TaSi2(10-10)/InOF(011) interface | r²SCAN+rVV10 | minimum interfacial distance: 1.67 Å | interface dipole Δ: -0.900 eV
Ru(0001)/rhombohedral LaAlO3(0001) interface | r²SCAN+rVV10 | minimum interfacial distance: 2.12 Å | interface dipole Δ: 1.69 eV
LiF(100)/ZnGa2O4(100) heterojunction, lattice match 2 | r²SCAN+rVV10 with HSE06 band edges | valence band discontinuity ΔEv (positive if higher in LiF): -0.584 eV | conduction band discontinuity ΔEc (positive if higher in LiF): 6.85 eV
Pt(110)/monoclinic BiVO4(11-1) | r²SCAN+rVV10 with HSE06 band edges (remark: this method failed a lab check: a barrier's change between two metals on one substrate) | n-SBH: 1.17 eV | p-SBH: 1.97 eV
Li2O(111)/CaNb2O4(010) heterojunction | r²SCAN+rVV10 with HSE06 band edges | valence band discontinuity ΔEv (positive if higher in Li2O): -3.66 eV | conduction band discontinuity ΔEc (positive if higher in Li2O): 0.910 eV
BaSnO3(100)/TeO2(101) heterojunction | r²SCAN+rVV10 with HSE06 band edges | valence band discontinuity ΔEv (positive if higher in BaSnO3): -0.164 eV | conduction band discontinuity ΔEc (positive if higher in BaSnO3): -1.70 eV
SiO2(100) [P4_12_12]/SnO2(110) heterojunction, lattice match 2 | r²SCAN+rVV10 with HSE06 band edges | valence band discontinuity ΔEv (positive if higher in SiO2): -0.243 eV | conduction band discontinuity ΔEc (positive if higher in SiO2): 4.46 eV
BaF2(110)/CuBSe2(110) heterojunction | r²SCAN+rVV10 with HSE06 band edges | valence band discontinuity ΔEv (positive if higher in BaF2): -2.90 eV | conduction band discontinuity ΔEc (positive if higher in BaF2): 3.59 eV